First-principles data

When Cl in Cmce, #64 (at 3 GPa) is calculated with HSE06+D3, the calculated bandgap energy is 4.19 eV.

We ran DFT-HSE06 on TiCu$_{3}$Al$_{8}$ in C222, #21 (at 6 GPa) and found that its calculated bandgap energy is 0.00 eV.

When CrSCl in P3m1 (at 2 GPa) is calculated with SCAN0, the calculated bandgap energy is 4.01 eV.

We ran DFT-PBEsol on WS3 in P-421m and found that its calculated bandgap energy is 0.00 eV.

We ran DFT-HSE06 on Au2CuIn in I4/mmm and found that its calculated bandgap energy is 0.00 eV.

When SrAg$_{2}$Pt in Cmcm, #63 (lattice fixed to that of SrMg$_{2}$Pt) is calculated with DFT-HSE06, the calculated bandgap energy is 0.00 eV.

We ran DFT-HSE06 on Tl$_{6}$WO$_{12}$ in R$\bar{3}$, #148 (lattice fixed to that of Bi$_{6}$WO$_{12}$) and found that its calculated bandgap energy is 1.33 eV.

We ran SCAN+rVV10 on FeAg$_{3}$F$_{7}$ in Cmmm, #65 ([100]–[001] shear strain: +5.4%) and found that its calculated bandgap energy is 0.00 eV.

We ran DFT-HSE06 on Mo5S6 in P-31c and found that its calculated bandgap energy is 0.00 eV.

When Rb2SnPbAsBi in Pm is calculated with DFT-HSE06, the calculated bandgap energy is 0.42 eV.

We ran DFT-r2SCAN on Li$_{7}$Mn$_{5}$O$_{12}$ in P2/m, #10 (-2% (100) biaxial strain) and found that its calculated bandgap energy is 0.00 eV.

When Ba$_{2}$AgSbO$_{6}$ in I4/m, #87 (+1.2% [001] uniaxial strain) is calculated with SCAN0, the calculated bandgap energy is 3.11 eV.

We ran vdW-DF2 on FeCo$_{2}$Pt$_{4}$Ni in P2/m, #10 and found that its calculated bandgap energy is 0.00 eV.

When MnCo$_{2}$In in Fm$\bar{3}$m, #225 is calculated with DFT-PBEsol, the calculated bandgap energy is 0.00 eV.

When Ag$_{3}$VS$_{3}$Te in R3m, #160 is calculated with DFT-PBEsol, the calculated bandgap energy is 0.61 eV.

We ran DD-r2SCANH on pyrochlore Bi$_{2}$Sn$_{2}$O$_{7}$ (+2% biaxial strain in (110), no Poisson relaxation) and found that its calculated bandgap energy is 4.19 eV. As measured, unstrained Bi2Sn2O7 (phase not stated) has an optical gap of 2.75 eV (Tauc plot, hydrothermal powder, UV-vis diffuse reflectance).